Simulation summary

Calculations on a Si dangling bond (backed by two Si and one Ge) with B in place of the Si near the interface of HfO2/SiO2 on Si0.75Ge0.25(001) strained to Si (0.5 Å into the Si0.75Ge0.25 from interface 1, the upper (001) face of Si0.75Ge0.25 against SiO2) with DFT-r2SCAN (remark: one site in one model; not checked against measurements) yield a passivation reaction energy (negative if exothermic) exchanging atoms with α-rhombohedral B and Si (Fermi level at mid-gap of Si0.75Ge0.25) of 0.75 eV.
With DFT-r2SCAN, we obtain for a Si dangling bond (backed by one Ge, one O and one Si) with B in place of the Si near the interface of SiO2 on Si0.5Ge0.5(001) strained to Si (0.7 Å into the Si0.5Ge0.5 from interface 2) (remark: one site in one model; not checked against measurements) a passivation reaction energy (negative if exothermic) exchanging atoms with α-rhombohedral B and Si (Fermi level at mid-gap of Si0.5Ge0.5) of -0.47 eV.